| compound | space group | system | theory | EA [eV] |
|---|---|---|---|---|
| FrLiHgSe₂ | I4̄m2 | (100) slab, film 8.8 angstroms in thickness | DFT-PBEsol | 3.56 |
| RbGeO6I | P312 | (11-20) surface, 7.6 Å film | DFT-HSE06 | 4.57 |